Computed values

## Bi2SnSr2 (Cmc21)
r²SCAN+rVV10 results
remark: with spin-orbit coupling
ΔE vs. competing phases: 62 meV atom⁻¹